Computed values

Ga3Sc5 [P4/mmm, No. 123] / PBEsol / density of states within about 0.2 eV of the Fermi level 0.824 states/eV per atom